Computed values

Formula	Symmetry	Case	Theory	Result
AlGa2PAs2	I-4m2	-	r²SCAN	volume 21.9 Å³/atom
BaSn2O3	C2/c	shear strain of +1.5% between the [001] and [010] directions	vdW-DF2	theoretical band-gap energy 1.51 eV
TiNi2Si	Fm-3m	-	OFR2	enthalpy of formation -0.63 eV atom⁻¹
Zr2S3Te	P3m1	-	r2SCAN+rVV10	enthalpy of formation -1.66 eV atom⁻¹